Simulation summary

When SnO2 (P42/mnm) is measured, the band gap is 3.5 eV (approximate). Calculations on SnO$_2$ in Fd$\bar{3}$m with GW (G0W0@PBE) yield a computed minimum direct energy gap of 3.340 eV.
Calculations on Ag$_3$IBr$_2$ in P$\bar{3}$m1 with DFT (LDA) yield a ΔE$_f$ of -0.47 eV atom⁻¹.